DFT results

Compound  System  Method  Remark  Minimum O–Zr bond length [Å]  Maximum O–Zr bond length [Å]  r(O_surf–B_ads) [Å]
hydroxylated monoclinic ZrO2(-111) surface (4.5 bridging OH/nm²)  surface O atom (bonded to 3 Zr, and to B of the adsorbate; 1.0 Å below the adsorbate-free surface's top heavy atom) beside the adsorbed product of the step O-H* + BCl3 → O-BCl2* + HCl, coverage 0.75 per nm²  r2SCAN+rVV10  the product may have lower forms  2.26  2.37  1.44